Simulation summary

| compound | symmetry | case | method | remark | result |
|---|---|---|---|---|---|
| triclinic In₄S₂Te₃Se | P1 | - | r²SCAN | - | volume 33 A^3/atom |
| monoclinic SnPbSi₂O₈ | C2/m | - | GGA-PBEsol | - | compression modulus 222 GPa |
| monoclinic Mg₃ZnSi₄O₁₂ | C2 | - | HSE06 | - | calculated band-gap energy 6.1 eV |
| hexagonal ZrCuSn | P6₃mc | (0001) biaxial strain, ε = +1% | PET-OMAD-S (machine-learned potential) | without LO-TO splitting | ω_max(Γ) 206 cm^-1 |